First-principles data

With SevenNet-0 (machine-learned potential), we obtain for a neutral chlorine-on-iodine antisite defect (Cl_I) (site 1 of 2) in orthorhombic ordered TiCl₁.₅I₁.₅ (space group Amm2) (relative to the pure elements, supercell of 32 atoms) (remark: doubtful: it includes the strain energy of another functional's geometry) an E_form of -1.11 eV.

Calculations on monoclinic KNO₂ (space group P2₁/c) with DFT-PBEsol yield a calculated E_g^dir of 2.647 eV.